Computed values

Compound & System & Theory & Remark & Result \\
\hline
heavily O-doped 4H-SiC (P6_3mc) with 6.25% substitution on the Si sublattice (3.0×10²¹ cm⁻³) & periodically repeated neutral dopants, k site coordinated by 4 C, r2SCAN lattice constants of the pristine host, site symmetry m, no SOC & HSE06 on r²SCAN geometries & not checked against measurements; the structure may be peculiar to so small a cell; another form is close in energy, and other methods may prefer it; the valence band edge is ill-defined & calculated mean energy of the in-gap impurity band above the valence band maximum 0.07 eV; calculated E_min − E_VBM for the impurity band in the gap -0.10 eV; calculated energy above the VBM of the top of the impurity band in the bandgap 0.38 eV; electron occupancy of the impurity band in the bandgap 100 %; O contribution to the impurity band in the band gap 27 %; weight on the first coordination shell of O of the impurity band (IB) within the bandgap 26 % \\
SiGe:S (F-43m, [S] = 1.5×10²¹ cm⁻³, 6.25% of the Si sublattice) & non-SOC calculation, atomically ordered alloy, regular array of charge-neutral dopants, local symmetry -43m, undoped lattice constants from r2SCAN & DFT (r2SCAN) & not checked against measurements; another form is close in energy, and other methods may prefer it; its carriers are neither clearly free nor bound & calculated mean energy of the in-gap impurity band above the valence band maximum 0.79 eV; calculated E_min − E_VBM for the impurity band in the gap 0.24 eV; calculated energy above the VBM of the top of the impurity band in the bandgap 1.00 eV; electron occupancy of the impurity band in the bandgap 97 %; S contribution to the impurity band in the band gap 13 %; weight on the first coordination shell of S of the impurity band (IB) within the bandgap 42 % \\
2H-MoS₂ (space group P63/mmc) with Zr replacing 4.17% of the Mo atoms (7.7×10²⁰ cm⁻³) & neutral dopants periodically arranged in the layered bulk, cell fixed to the undoped r2SCAN+rVV10 one, spin-orbit interaction omitted & HSE06 on r²SCAN+rVV10 geometries & not checked against measurements; the valence band edge is ill-defined & calculated mean energy of the in-gap impurity band above the valence band maximum 0.06 eV; calculated E_min − E_VBM for the impurity band in the gap -0.02 eV; calculated energy above the VBM of the top of the impurity band in the bandgap 0.26 eV; electron occupancy of the impurity band in the bandgap 0.0 %; Zr contribution to the impurity band in the band gap 10 %; weight on the first coordination shell of Zr of the impurity band (IB) within the bandgap 13 % \\
F-43m SiGe containing 7.3×10²⁰ cm⁻³ of S_Ge defects (3.12% of Ge sites) & non-SOC calculation, atomically ordered alloy, regular array of charge-neutral dopants, local symmetry -43m, undoped lattice constants from r2SCAN & HSE06 on r²SCAN geometries & not checked against measurements; another form is close in energy, and other methods may prefer it; its carriers are neither clearly free nor bound & calculated mean energy of the in-gap impurity band above the valence band maximum 0.91 eV; calculated E_min − E_VBM for the impurity band in the gap 0.46 eV; calculated energy above the VBM of the top of the impurity band in the bandgap 1.09 eV; electron occupancy of the impurity band in the bandgap 100 %; S contribution to the impurity band in the band gap 15 %; weight on the first coordination shell of S of the impurity band (IB) within the bandgap 35 % \\
β-Ga2O3 (C2/m) with As on 8.33% of the Ga sites (3.2×10²¹ cm⁻³) & periodic array of neutral dopants, site beside 6 O, at the undoped r2SCAN lattice, site symmetry m, no spin-orbit coupling & LAK on r²SCAN geometries & not checked against measurements & calculated mean energy of the in-gap impurity band above the valence band maximum 1.89 eV; calculated E_min − E_VBM for the impurity band in the gap 1.34 eV; calculated energy above the VBM of the top of the impurity band in the bandgap 2.09 eV; electron occupancy of the impurity band in the bandgap 100 %; As contribution to the impurity band in the band gap 30 %; weight on the first coordination shell of As of the impurity band (IB) within the bandgap 58 % \\
monoclinic β-Ga₂O₃ (C2/m) with 1.67% of the Ga atoms replaced by Bi (6.3×10²⁰ cm⁻³) & neutral dopant in a periodic supercell, site coordinated by 6 O, undoped r2SCAN lattice parameters, without SOC & LAK on r²SCAN geometries & not checked against measurements & calculated mean energy of the in-gap impurity band above the valence band maximum 1.27 eV; calculated E_min − E_VBM for the impurity band in the gap 1.21 eV; calculated energy above the VBM of the top of the impurity band in the bandgap 1.28 eV; electron occupancy of the impurity band in the bandgap 100 %; Bi contribution to the impurity band in the band gap 28 %; weight on the first coordination shell of Bi of the impurity band (IB) within the bandgap 60 % \\
2H-MoTe₂ (P63/mmc) containing 1.6×10²¹ cm⁻³ substitutional Sb_Te defects (6.25% of Te sites) & neutral dopants periodically arranged in the layered bulk, cell fixed to the undoped r2SCAN+rVV10 one, spin-orbit interaction omitted & LAK on r²SCAN+rVV10 geometries & not checked against measurements; its carriers are neither clearly free nor bound; the valence band edge is ill-defined & calculated mean energy of the in-gap impurity band above the valence band maximum 0.08 eV; calculated E_min − E_VBM for the impurity band in the gap -0.15 eV; calculated energy above the VBM of the top of the impurity band in the bandgap 0.33 eV; electron occupancy of the impurity band in the bandgap 51 %; Sb contribution to the impurity band in the band gap 13 %; weight on the first coordination shell of Sb of the impurity band (IB) within the bandgap 39 % \\
Zn-site-doped ZnO (P63mc, [Ge]/([Ge]+[Zn]) = 6.25%, N_Ge = 2.6×10²¹ cm⁻³) & neutral dopant array, unrelaxed cell (undoped r2SCAN lattice), site symmetry m, SOC off & HSE06 on r²SCAN geometries & not checked against measurements & calculated mean energy of the in-gap impurity band above the valence band maximum 1.27 eV; calculated E_min − E_VBM for the impurity band in the gap 0.74 eV; calculated energy above the VBM of the top of the impurity band in the bandgap 1.41 eV; electron occupancy of the impurity band in the bandgap 100 %; Ge contribution to the impurity band in the band gap 30 %; weight on the first coordination shell of Ge of the impurity band (IB) within the bandgap 50 % \\
InGaZnO₄ (R3m) containing 3.1×10²¹ cm⁻³ of Sb_Ga defects (25% of Ga sites) & non-SOC calculation, crystal with distinct Ga and Zn layers, ordered array of charge-neutral dopants, local symmetry Cs, undoped lattice constants from r2SCAN & TASK on r²SCAN geometries & not checked against measurements & calculated mean energy of the in-gap impurity band above the valence band maximum 0.11 eV; calculated E_min − E_VBM for the impurity band in the gap 0.02 eV; calculated energy above the VBM of the top of the impurity band in the bandgap 0.18 eV; electron occupancy of the impurity band in the bandgap 100 %; Sb contribution to the impurity band in the band gap 23 %; weight on the first coordination shell of Sb of the impurity band (IB) within the bandgap 44 % \\
diamond (Fd-3m) with Ga on 3.12% of the C sites (5.5×10²¹ cm⁻³) & periodic array of neutral dopants, at the undoped r2SCAN lattice, no spin-orbit coupling & HSE06 on r²SCAN geometries & not checked against measurements; its carriers are neither clearly free nor bound; the valence band edge is ill-defined & calculated mean energy of the in-gap impurity band above the valence band maximum 0.39 eV; calculated E_min − E_VBM for the impurity band in the gap -0.25 eV; calculated energy above the VBM of the top of the impurity band in the bandgap 1.13 eV; electron occupancy of the impurity band in the bandgap 57 %; Ga contribution to the impurity band in the band gap 21 %; weight on the first coordination shell of Ga of the impurity band (IB) within the bandgap 33 % \\